{"formula": "a Ge vacancy near the interface of SiO2 on Si0.5Ge0.5(001) strained to Si", "case": "4.9 Å into the Si0.5Ge0.5 from interface 1, at a site bonded to 2 Ge + 2 Si", "xc": "HSE06", "remark": "one site in one model; one charge is only metastable; this method missed its lab check", "(+1/0) charge transition level above the VBM of Si0.5Ge0.5 [eV]": -0.39, "(+1/0) charge transition level below the CBM of Si0.5Ge0.5 [eV]": 1.13, "E(+1/0) − EV, with EV of amorphous SiO2 [eV]": 3.59, "E_CBM(a-SiO2) − ε(+1/0) [eV]": 3.88}
{"formula": "V_Si near the interface of HfO2 over SiO2 on Si0.5Ge0.5(001) biaxially strained to Si", "case": "7.4 Å deep in Si0.5Ge0.5, measured from interface 1 (upper (001) face of Si0.5Ge0.5 against SiO2), 4 Si neighbours", "xc": "HSE06", "remark": "one site in one model; a metastable level; a nearby site is lower; a lower state of another sort isn't counted; not converged with the cell's size; this method missed its lab check", "(0/-1) charge transition level above the VBM of Si0.5Ge0.5 [eV]": 0.12, "(0/-1) charge transition level below the CBM of Si0.5Ge0.5 [eV]": 0.62, "E(0/-1) − EV, with EV of amorphous SiO2 [eV]": 4.63, "E_CBM(a-SiO2) − ε(0/-1) [eV]": 2.84, "E(0/-1) − EV, with EV of amorphous HfO2 [eV]": 3.85, "E_CBM(a-HfO2) − ε(0/-1) [eV]": 1.70}